DFT results

crystal, symmetry, case, functional, result
cubic Sr₂PtPd, "Fm3̄m, no. 225", -, PBEsol, density of states within about 0.2 eV of the Fermi level 0.150 states/eV per atom; shear modulus (Hill average) 24.73 GPa; Young's modulus (Hill average) 64.99 GPa; elastic constant C11 87.00 GPa; elastic constant C12 43.75 GPa; elastic constant C44 27.05 GPa
cubic ScNi₄Cd, "F4̄3m, no. 216", -, SCAN, density of states within about 0.2 eV of the Fermi level 0.616 states/eV per atom
orthorhombic SrCuO₂, -, sheared by +1.2% between the [010] and [001] axes, vdW-DF-cx, density of states within about 0.2 eV of the Fermi level 0.174 states/eV per atom; energy relative to the unstrained cell 0.478 meV/atom; shear stress 0.900 GPa
orthorhombic Ba₂Pt₂RhAuB₄, "C222, no. 21", -, LDA, density of states within about 0.2 eV of the Fermi level 0.330 states/eV per atom